DFT (PBEsol) gives Ba10Ir3O18(O2) (space group C2) a magnetic moment of 0.00 μB per atom. r2SCAN meta-GGA gives NiGe3 (space group P-3m1) a magnetic moment of 0.00 μB per atom.